Simulation summary

We ran r²SCAN on r²SCAN+rVV10 geometries on a surface O atom (bonded to Hf, and to Hf of the adsorbate; accepting an H bond from O; 0.1 Å above the adsorbate-free surface's top heavy atom) beside the adsorbed product of the step O-H* + Hf(MeCp)2Me(OMe) → O-Hf(MeCp)2(OMe)* + CH4 on hydroxyl-covered monoclinic HfO2(-111) with OH densities of 2.3 nm⁻² (terminal) and 2.3 nm⁻² (bridging) (areal coverage of 0.76 per square nanometer) (remark: the product may have lower forms) and found that its atoms-in-molecules (AIM) charge on O in the ground state is -1.25 e and its net Bader charge of the core-ionized oxygen atom, core-hole charge included is -0.76 e.

When interstitial Ga in β-Ga2O3 (C2/m) (charge +3, on the Ga site with 6 O at 1.94 to 2.08 Å, atom: O with 4 Ga at 1.87 to 2.18 Å, 1.9 Å from the defect) is calculated with r2SCAN, the QTAIM atomic charge of O in the ground state is -1.31 e and the shift in the QTAIM atomic charge of O from its value in the defect-free crystal is 0.00 e.

We ran r²SCAN on r²SCAN+rVV10 geometries on an O atom (in a molecule with no bond to the surface; bonded to C and Si; accepting an H bond from O) of intact adsorbed SiMe3(OMe) on amorphous SiO2 with 4.1 OH per nm² (coverage 0.69 per nm²) (remark: one small patch, and a learned potential made the glass; the surface is metastable, as it has a lower form) and found that its atoms-in-molecules (AIM) charge on O in the ground state is -1.38 e, its net Bader charge of the core-ionized oxygen atom, core-hole charge included is -0.79 e and its Bader electron gain ΔN of the adsorbate in response to core ionization (overestimates the transferred charge) is 0.09.

When an O atom (bonded to 1 Si at 1.73 Å and 3 Hf at 2.26 to 2.27 Å; bonded to the added Si; 4.4 Å into the monoclinic HfO2(010) from the electrode's outer plane) at Si on Hf's site (3.4 Å into the monoclinic HfO2(010) from the electrode's outer plane) in a stack of monoclinic HfO2(010) between TiN(001) electrodes with 7.5 more O per nm² is calculated with r2SCAN (remark: one small model of the interface), the oxygen net charge from Bader partitioning of the ground-state density is -1.53 e and the number of electrons gained by the core-ionized atom in bands within ~1 eV of EF is 0.00.

We ran r²SCAN on r²SCAN+rVV10 geometries on an O atom (in C10H14CuO4; bonded to C, and to Mo of the surface) of the adsorbed product of the step Cu(acac)2 → Cu(acac)* + acac* on bare Mo(110) (coverage 0.89 per nm²) (remark: the product may have lower forms) and found that its atoms-in-molecules (AIM) charge on O in the ground state is -1.13 e, its net Bader charge of the core-ionized oxygen atom, core-hole charge included is -0.73 e and its Bader electron gain ΔN of the adsorbate in response to core ionization (overestimates the transferred charge) is 0.78.

When an O atom (bonded to H and C; accepting an H bond from N, donating an H bond to O) of intact adsorbed hexafluoroacetylacetone (enol) on (0001)-oriented β-Si3N4 with surface concentrations of 6.0 × 10¹⁴ NH2/cm² and 6.0 × 10¹⁴ NH/cm² (areal coverage of 0.67 per square nanometer) is calculated with r²SCAN on r²SCAN+rVV10 geometries (remark: at best metastable, as a reacted form is lower), the atoms-in-molecules (AIM) charge on O in the ground state is -1.24 e, the net Bader charge of the core-ionized oxygen atom, core-hole charge included is -0.72 e and the Bader electron gain ΔN of the adsorbate in response to core ionization (overestimates the transferred charge) is 0.21.

When an O atom (bonded to C, and to Al of the surface) of intact adsorbed CoCp(CO)2 on OH-terminated amorphous Al2O3 (7.2 OH nm⁻²) (areal coverage of 0.90 per square nanometer) is calculated with r²SCAN on r²SCAN+rVV10 geometries (remark: one small patch, and a learned potential made the glass; the surface is metastable, as it has a lower form), the atoms-in-molecules (AIM) charge on O in the ground state is -1.24 e, the net Bader charge of the core-ionized oxygen atom, core-hole charge included is -0.75 e and the Bader electron gain ΔN of the adsorbate in response to core ionization (overestimates the transferred charge) is 0.08.

When v_Ti in rutile titanium dioxide (P42/mnm, No. 136) (charge -4, atom: O with 2 Ti at 1.80 to 1.81 Å, 2.1 Å from the defect) is calculated with r2SCAN, the QTAIM atomic charge of O in the ground state is -1.03 e and the shift in the QTAIM atomic charge of O from its value in the defect-free crystal is 0.14 e.